First-principles data

cristobalite-type AlPO4 [I-4], on the lattice of AlAsO4
functional: GLLB-SC
theoretical direct gap E_g,dir: 10.14 eV

C1 Si1 W2 [R-3m], 4.5 GPa
functional: PBE
density of electronic states g(E) within roughly 0.2 eV on either side of the Fermi level: 0.534 states/eV per atom
average band velocity magnitude at E_F: 5.081 10⁵ m/s